DFT results

At the DFT (PBEsol) level, a 2D slab of W4Te3S5 (-0.75% biaxial strain in its plane) (remark: doubtful) shows a work function of 5.05 eV.
According to DFT-LDA, a sheet of VTe2 (+2.25% uniaxial strain in its plane, at right angles to a shortest lattice vector, other dimensions held) has a work function of 4.95 eV.
According to DFT (PBEsol), a sheet of SnSeTe (remark: doubtful) has a work function of 5.31 eV.
At the DFT-LDA level, a sheet of H2FeO2 (+0.5% biaxial strain in its plane) shows a work function of 1.42 eV.
At the RPBE level, a sheet of Ga2Se2Te shows a work function of 5.14 eV.
According to RPBE, a sheet of VHfPTe2 has a work function of 4.69 eV.
According to PBEsol+SOC, a 2D slab of SnSSe (on the lattice of MoSSe) (remark: doubtful) has a work function of 4.99 eV.
According to DFT (r2SCAN), a 2D slab of WTaS2Te2 (remark: doubtful) has a work function of 4.82 eV.